DFT results

## the reaction NH3* + Br* → NH2* + HBr* on Si-terminated C49-TiSi2(021) (axes a < c < b)
RPBE//rev-vdW-DF2 results
E$_{TS}$ − E$_{IS}$, with the reactants adsorbed separately as the initial state: 0.98 eV

## reaction Al(CH$_3$)$_2$ClI* + Cu* → Al(CH$_3$)ClI* + Cu(CH$_3$)* on Al-terminated θ-CuAl$_2$(001)
optB88-vdW//rev-vdW-DF2 results
remark: the same calculation in rev-vdW-DF2 missed its lab check; the surface itself rearranges; the path may rise further; only an estimate, as no saddle converged
E$_{TS}$ − E$_{IS}$, with the reactants adsorbed separately as the initial state: 0.51 eV

## acac* + CH$_3$OH* → Hacac* + CH$_3$O* on Mo(321), Hacac: acetylacetone (enol), acac: acetylacetonate
RPBE//rev-vdW-DF2 results
E$_{TS}$ − E$_{IS}$, with the reactants adsorbed separately as the initial state: 0.62 eV

## reaction of adsorbed H$_2$ with adsorbed I to give adsorbed HI and adsorbed H on the Si-terminated (112) surface of tetragonal MoSi$_2$
r²SCAN+rVV10//rev-vdW-DF2 results
remark: the same calculation in rev-vdW-DF2 missed its lab check
E$_{TS}$ − E$_{IS}$, with the reactants adsorbed separately as the initial state: 0.85 eV

## the reaction Al(CH3)2Cl* + ScI3* → Al(CH3)2ClI* + ScI2* on Al/Sc-terminated Al3Sc(111)
optB88-vdW//rev-vdW-DF2 results
remark: the same calculation in rev-vdW-DF2 missed its lab check; only an estimate, as no saddle converged
E$_{TS}$ − E$_{IS}$, with the reactants adsorbed separately as the initial state: 1.38 eV

## surface step CH$_3$C(O)CCHC(CCH)CH(CH)CH$_2$* + O* → CH$_3$C(O)CCHC(CCH)CH(C)CH$_2$* + OH* on the (10-15) face of ruthenium
RPBE//rev-vdW-DF2 results
E$_{TS}$ − E$_{IS}$, with the reactants adsorbed separately as the initial state: 1.57 eV

## conversion of surface-bound RhCl₃ and BH₂ into surface-bound RhCl₂ and BH₂Cl on Rh(111)
RPBE//rev-vdW-DF2 results
E$_{TS}$ − E$_{IS}$, with the reactants adsorbed separately as the initial state: 0.57 eV

## surface step CH$_2$CHC* + O* → CH$_2$CC* + OH* on the (211) face of iridium
RPBE//rev-vdW-DF2 results
E$_{TS}$ − E$_{IS}$, with the reactants adsorbed separately as the initial state: 1.79 eV

## formation of SiH$_3$SiH$_2$SiH$_2$* and HF* from Si$_3$H$_8$* and F* on the Si-terminated (011) facet of IrSi (unit cell with b < a < c)
RPBE//rev-vdW-DF2 results
E$_{TS}$ − E$_{IS}$, with the reactants adsorbed separately as the initial state: 1.62 eV

## surface step MoO$_2$Cl$_2$* + SiH$_3$* → MoO$_2$Cl* + SiH$_3$Cl* on the silicon-terminated (110) face of Mo$_3$Si
r²SCAN+rVV10//rev-vdW-DF2 results
remark: the same calculation in rev-vdW-DF2 missed its lab check
E$_{TS}$ − E$_{IS}$, with the reactants adsorbed separately as the initial state: 0.94 eV

## surface step WCl$_5$* + Al* → WCl$_4$* + AlCl* on the (110) face of tungsten
optB88-vdW//rev-vdW-DF2 results
remark: the same calculation in rev-vdW-DF2 missed its lab check; only an estimate, as no saddle converged
E$_{TS}$ − E$_{IS}$, with the reactants adsorbed separately as the initial state: 0.03 eV

## EtCp + O → cyclo[C(CHCH$_3$)CHCHCHCH] + OH (all species adsorbed on Co(0001))
optB88-vdW//rev-vdW-DF2 results
remark: the same calculation in rev-vdW-DF2 missed its lab check
E$_{TS}$ − E$_{IS}$, with the reactants adsorbed separately as the initial state: 1.22 eV

## reaction Ni(tmeda)Cl2* + H* → Ni(tmeda)Cl* + HCl* on Ni-terminated δ-Ni2Si(100) (axes b < a < c), tmeda: tetramethylethylenediamine
RPBE//rev-vdW-DF2 results
remark: only an estimate, as no saddle converged
E$_{TS}$ − E$_{IS}$, with the reactants adsorbed separately as the initial state: 1.24 eV

## the reaction Cu(iPr-amd)* + H* → Cu* + HiPr-amd* on Cu(111), HiPr-amd: N,N'-diisopropylacetamidine, iPr-amd: N,N'-diisopropylacetamidinate
rev-vdW-DF2 results
remark: this method missed its lab check; the saddle is only one stage's, and another may be higher; DFT didn't follow the whole path
E$_{TS}$ − E$_{IS}$, with the reactants adsorbed separately as the initial state: 0.77 eV

## the reaction Al(CH3)* + H* → Al* + CH4* on Al/Rh-terminated RhAl(110)
RPBE//rev-vdW-DF2 results
E$_{TS}$ − E$_{IS}$, with the reactants adsorbed separately as the initial state: 1.94 eV

## the reaction NH3* + F* → NH2* + HF* on Ru/Si-terminated CsCl-type RuSi(110)
r²SCAN+rVV10//rev-vdW-DF2 results
remark: the same calculation in rev-vdW-DF2 missed its lab check
E$_{TS}$ − E$_{IS}$, with the reactants adsorbed separately as the initial state: 1.57 eV

## surface reaction Al(CH$_3$)$_3$* + TiF$_4$* → Al(CH$_3$)$_3$F* + TiF$_3$* on the Al-terminated γ-TiAl(110) surface
optB88-vdW//rev-vdW-DF2 results
remark: the same calculation in rev-vdW-DF2 missed its lab check; a much lower path may exist; only an estimate, as no saddle converged; further bonds break past the saddle
E$_{TS}$ − E$_{IS}$, with the reactants adsorbed separately as the initial state: 1.68 eV

## the reaction Co(tmeda)Cl2* + AlI2* → Co(tmeda)Cl* + AlClI2* on Al/Co-terminated CoAl(110), tmeda: tetramethylethylenediamine
RPBE//rev-vdW-DF2 results
remark: may include the slab's own magnetism; a bond is so stretched that an adsorbate may be little more than its pieces; the barrier may be far too high, as the path may not begin at the reactant's lowest pose; further bonds break past the saddle
E$_{TS}$ − E$_{IS}$, with the reactants adsorbed separately as the initial state: 1.22 eV

## surface step TaF₅* + AlCl₂* → TaF₄* + AlCl₂F* on the aluminum-terminated (110) face of Al₃Ta
RPBE//rev-vdW-DF2 results
E$_{TS}$ − E$_{IS}$, with the reactants adsorbed separately as the initial state: 0.12 eV

## Ti(N(CH$_3$)$_2$)2Cl$_2$* + Al(CH$_3$)$_2$* → Ti(N(CH$_3$)$_2$)2Cl* + Al(CH$_3$)$_2$Cl* on the Al-terminated Al$_3$Ti(110) surface
r²SCAN+rVV10//rev-vdW-DF2 results
remark: the same calculation in rev-vdW-DF2 missed its lab check; may include the slab's own magnetism; further bonds break past the saddle
E$_{TS}$ − E$_{IS}$, with the reactants adsorbed separately as the initial state: 0.61 eV